First-principles data

1. Mo3Nb2Ge3 (I4/m, no. 87): r2SCAN net magnetic moment 0.00 μB per atom
2. MgSi2O5 (Cmme, no. 67): r2SCAN net magnetic moment 0.00 μB per atom
3. GaHgCsSe3 (C2/c, no. 15): r2SCAN+rVV10 net magnetic moment 0.00 μB per atom
4. monoclinic scandium oxyfluoride (P21/c, no. 14): r2SCAN net magnetic moment 0.00 μB per atom
5. ScCrS3 (P6322): HSE06 net magnetic moment 0.00 μB per atom
6. In4Nb5Ca (P4/mmm, no. 123): r2SCAN net magnetic moment 0.00 μB per atom
7. ZrMgTe2I2 (P-3m1, no. 164): r2SCAN+D4 net magnetic moment 0.00 μB per atom
8. Ti5Ge2Si (I4/mcm): r2SCAN net magnetic moment 0.00 μB per atom
9. Co2CsAs2 (I4/mmm, no. 139): r2SCAN net magnetic moment 0.00 μB per atom
10. Cd3InAsSe2S (Pmm2): r2SCAN net magnetic moment 0.00 μB per atom
11. WAlB (Cmcm): PBEsol net magnetic moment 0.00 μB per atom
12. PtSr2As2 (Cmc21, no. 36): r2SCAN+rVV10 net magnetic moment 0.00 μB per atom
13. AlZn2AgSe4 (I-42m, no. 121): r2SCAN net magnetic moment 0.00 μB per atom
14. SnAuTe (P213, no. 198): r2SCAN+rVV10 net magnetic moment 0.00 μB per atom
15. CaFe2O4-type Dy2BaO4: r2SCAN (remark: 4f moments left out) net magnetic moment 0.00 μB per atom
16. GeSiH3 (C2/m): r2SCAN+rVV10 net magnetic moment 0.00 μB per atom
17. Rb2Hf3O8 (C2/m, no. 12): HSE06 net magnetic moment 0.00 μB per atom
18. C16 FeZr2: r2SCAN net magnetic moment 0.52 μB per atom
19. Sn3TiGe4O16 (P2, no. 3): r2SCAN net magnetic moment 0.00 μB per atom
20. chalcopyrite MgGeSb2: r2SCAN net magnetic moment 0.00 μB per atom
21. Li2MgHfNb2W3O18 (P3): HSE06 net magnetic moment 0.00 μB per atom
22. PbFrAt3 (R-3c, no. 167): r2SCAN+rVV10 net magnetic moment 0.00 μB per atom
23. delafossite CuScO2 (R-3m): r2SCAN+U+rVV10 net magnetic moment 0.00 μB per atom
24. KNa3CaFe3P4O16 (Pm, no. 6): r2SCAN net magnetic moment 0.14 μB per atom
25. Hg3Th (P63/mmc, no. 194): r2SCAN net magnetic moment 0.00 μB per atom
26. ordered In0.5Ga0.5S (R3m, no. 160): r2SCAN+rVV10 net magnetic moment 0.00 μB per atom
27. bismuth oxytelluride (Bi2O2Te) (Amm2, no. 38): r2SCAN net magnetic moment 0.00 μB per atom
28. NaTl2BiF6 (C2/c): r2SCAN net magnetic moment 0.00 μB per atom
29. CaZnSbBr (P-3m1): r2SCAN net magnetic moment 0.00 μB per atom
30. ZnCuS2 (R3m, no. 160): r2SCAN net magnetic moment 0.00 μB per atom
31. AlRuRe (P4mm, no. 99): PBEsol net magnetic moment 0.00 μB per atom
32. 1T-iridium ditelluride: vdW-DF-cx net magnetic moment 0.00 μB per atom